Calculated properties

[HSEsol] Sc6GeTe5 (C2/m), (010) surface, 18.3 Å film: density of states within about 0.2 eV of the Fermi level = 0.493 states/eV per atom
[AM05] K2PdF3Cl (#38), In_Pd, 1 in every 4 substituted: net spin moment of the cell = 1 μB, largest spin moment on one atom = 0.708 μB